First-principles data

We ran r2SCAN meta-GGA on Al2Ga2P2AsSb (C2) (1/1 SL) (remark: doubtful: it includes the strain energy of another functional's geometry) and found that its ΔHf is -0.48 eV/atom.

When MgZnTe2 (P-4m2) is calculated with DFT (PBEsol), the harmonic mean of the directional hole effective masses is 0.281 mₑ.

We ran DFT (PBEsol) on SnGe3Se4 (Cm) and found that its average volume per atom is 23.0 Å³/atom.

When an ultrathin sheet of VTe2 (two monolayers in the same orientation, tellurium above tellurium) is calculated with WC, the maximum local spin moment is 0.983 μ_B.

When MnCoNi (I4mm) is calculated with r2SCAN+rVV10 (remark: doubtful), the average DOS within approximately ±0.4 eV of the Fermi level is 1.383 states/eV per atom.

When CaAlIn (Imma) (1/1 SL) is calculated with DFT (PBEsol), the average volume per atom is 23.4 Å³/atom.

When In2MnNi (P4/mmm) is calculated with DFT (PBE), the theoretical bandgap energy is 0.00 eV.

When CsRbSe (P4/nmm) (1/1 SL) is calculated with PET-OMat-S (machine-learned potential), the polycrystalline shear modulus in the Voigt-Reuss-Hill approximation is 5.55 GPa, the polycrystalline Young's modulus (Hill) is 14.54 GPa, the VRH Poisson's ratio is 0.310, the longitudinal sound velocity vl (polycrystalline) is 2.426 km/s, the transverse acoustic velocity vT in polycrystalline form is 1.272 km/s and the Debye temperature from elastic constants is 116.5 K.

When Ga2CO (R3m) is calculated with r2SCAN meta-GGA, the average DOS within approximately ±0.4 eV of the Fermi level is 0.094 states/eV per atom.

We ran r2SCAN+rVV10 on an ultrathin sheet of SnS2 (two monolayers in the same orientation, sulfur above sulfur) and found that its VBM depth below vacuum is 7.05 eV.

We ran DFT (PBE) on an ultrathin sheet of ZrSeTe (180°-twisted bilayer, Te-on-Zr stacking) (remark: doubtful: the smearing may have much effect on the result) and found that its VBM depth below vacuum is 5.30 eV.

When HfTiCN (C2/m) (1/1 SL) is calculated with DFT (PBE), the crystal density is 9.435 g/cm³, the average distance from each atom to its closest neighbor is 2.171 Å, the a-axis lattice constant is 10.48 Å, the cell length b is 3.153 Å, the length of lattice vector c is 5.460 Å and the cell angle beta (conventional cell) is 100.1 deg.

When Li4Ag2BiSb (P-4m2) (2/2 SL) is calculated with r2SCAN meta-GGA, the average volume per atom is 18.7 Å³/atom.

When In4AlGaN6 (Pc) (2/2 SL) is calculated with PET-OMAD-S+D3(BJ) (machine-learned potential), the average volume per atom is 13.7 Å³/atom.

We ran MS2 on AgAuNi2Pd2Sn2 (P3m1) (1/1 SL) and found that its average DOS within approximately ±0.4 eV of the Fermi level is 0.469 states/eV per atom.

We ran r2SCAN+D3(BJ) on an ultrathin sheet of SnSSe (bilayer, one layer rotated by 180°, S directly above S) (remark: doubtful) and found that its electron affinity (EA) is 5.08 eV.

When rhombohedral Sb (R-3m) is calculated with DFT (PBEsol) (remark: doubtful: the k-mesh, or the interpolation on it, may be too coarse), the average DOS within approximately ±0.4 eV of the Fermi level is 0.175 states/eV per atom.

When InLiO (P4/mmm) is calculated with TPSS (remark: doubtful: it includes the strain energy of another functional's geometry), the ΔHf is -1.15 eV/atom.

When Ta2TiWC2N2 (P3m1) (1/1 SL) is calculated with DFT (PBE), the ΔHf is -0.59 eV/atom.

We ran DFT (PBEsol) on CsSnIBr2 perovskite (P4/mmm) and found that its ΔHf is -1.27 eV/atom.

We ran DFT-LDA on NaInSe2 (I-42d) and found that its me* is 0.19 mₑ.

When Sc2InGaAl2N6 (P4mm) (1/1 SL) is calculated with DFT (PBEsol), the harmonic mean of the directional hole effective masses is 0.540 mₑ.

We ran MACE-MPA-0 (machine-learned potential) on Mg2Cu4SnSi (P-6m2) (1/1 SL) and found that its maximum zone-centre phonon frequency ω_max of the modelled cell is 294.2 cm^-1.

When CoNiCu2 (P4mm) is calculated with SCAN (remark: doubtful: it includes the strain energy of another functional's geometry), the ΔHf is 0.06 eV/atom.

We ran PBE+D3(BJ) on Mo2S3Se (P3m1) and found that its average volume per atom is 17.8 Å³/atom.

We ran PBEsol+D3(BJ) on a sheet of InSe (two layers, turned 180°, Se over Se) and found that its VBM depth below vacuum is 5.58 eV.

When an ultrathin sheet of InTe (two monolayers in the same orientation, tellurium above indium) is calculated with PBE+D3(BJ), the interlayer binding energy Eb of the two sheets is 0.305 J/m^2.

We ran SevenNet-l3i5 (machine-learned potential) on an ultrathin sheet of CoTe2 (remark: doubtful: it includes the strain energy of another functional's geometry) and found that its ΔHf is -0.17 eV/atom.

When Pb4C2SnGe (P3m1) (1/1 SL) is calculated with DFT-LDA, the theoretical bandgap energy is 0.00 eV.

When half-Heusler MgCuSn is calculated with DFT (PBEsol), the theoretical bandgap energy is 0.00 eV.

When a sheet of SnSb2Te4 (two layers, turned 180°, Te over Sb) is calculated with DFT (PBE) (remark: doubtful), the VBM depth below vacuum is 4.69 eV.

When BaSrZn2N2F2 (P2_1/m) (2/2 SL) is calculated with DFT (PBE), the average volume per atom is 15.7 Å³/atom.